Computed values

1. AgPtNb6 (No. 200), Cu atom occupying a Pt lattice site, 1 in 4: HSE DOS within ~0.4 eV of E_F 0.844 states/eV per atom
2. Rh2MoZr3 (No. 123), neutral Mo-on-Zr antisite defect (8-fold site), 24-atom cell: MS-PBEl DOS within ~0.4 eV of E_F 0.852 states/eV per atom
3. Ti2NbPd (P4/mmm), neutral Nb-on-Ti antisite, 32-atom cell: GGA-PBEsol DOS within ~0.4 eV of E_F 0.942 states/eV per atom
4. AlV15 (No. 221), neutral B interstitial, 32-atom cell: TM DOS within ~0.4 eV of E_F 1.259 states/eV per atom
5. A15 AuTa3, Fe atom occupying an Au lattice site, 1 in 8: BEEF-vdW DOS within ~0.4 eV of E_F 1.073 states/eV per atom
6. VZnScO4 (No. 74), S atom occupying an O lattice site (next to 2 Sc, 1 V and 1 Zn), 1 in 16: r²SCAN+D3(BJ)-ATM (remark: doubtful: the cells may differ in a second way, such as a distortion that only some of them made, so their differences needn't come from the stated change) DOS within ~0.4 eV of E_F 0.105 states/eV per atom
7. SnInAuZr (No. 47), neutral Zr vacancy, 32-atom cell: GGA-PBEsol DOS within ~0.4 eV of E_F 0.424 states/eV per atom
8. Co2HfSi2 (I4/mmm), Ir substituting for Hf, 1 in 5: rMS-RPBEl DOS within ~0.4 eV of E_F 0.501 states/eV per atom
9. Pd3ScCa2As4 (No. 115), Lu atom occupying a Sc lattice site, 1 in 4: HSE DOS within ~0.4 eV of E_F 0.288 states/eV per atom
10. Cu3Sn2Bi (P63/mmc), Sb substituting for Sn, 1 in 12: DFT-LDA DOS within ~0.4 eV of E_F 0.398 states/eV per atom
11. InGa3N2As2 (Pm), neutral As vacancy (next to 4 Ga), 32-atom cell: DFT-LDA DOS within ~0.4 eV of E_F 0.096 states/eV per atom
12. In5Sc3 (No. 65), neutral Sc-on-In antisite defect (site 3 of 3), 32-atom cell: r²SCAN DOS within ~0.4 eV of E_F 0.631 states/eV per atom